First-principles data

With r2SCAN meta-GGA, we obtain for the Si₂N dangling-bond center near the Si(001)–Si₄O₅N₂ interface after F addition (4.5 Å into the amorphous Si4O5N2 from interface 2) (remark: one site in one model; the site was built around H, so may be tight; a lower structure may be missing; not checked against measurements) a binding energy (positive if bound) relative to interstitial F 4.7 Å into the amorphous Si4O5N2 (Fermi level at the VBM of Si) of -1.28 eV, a binding energy (positive if bound) relative to interstitial F 4.7 Å into the amorphous Si4O5N2 (Fermi level at mid-gap of Si) of -2.04 eV and a binding energy (positive if bound) relative to interstitial F 4.7 Å into the amorphous Si4O5N2 (Fermi level at the CBM of Si) of -2.80 eV.